First-principles data

At the r2SCAN level, Re$_2$CrCa$_2$O$_{12}$ (space group Pba2) shows a density of 4.07 g/cm³, an energy above competing phases of 33 meV/atom and a cohesive energy of 5.60 eV/atom.
At the r2SCAN level, C14 Laves phase Mg$_2$Dy (space group P6$_3$/mmc) shows a density of 4.54 g/cm³, an energy above competing phases of 1 meV/atom and a states at Fermi level of 0.92 per eV per atom.